Calculated properties

With RPBE, we obtain for W solute at the Σ9(114)[1-10] STGB in fcc Ir (one solute per 1.25 nm² of boundary area) (remark: the same calculation in r2SCAN missed its lab check) a ΔE_seg for the most stable segregation site, bulk Ir substitutional reference (negative = attractive) of -0.35 eV.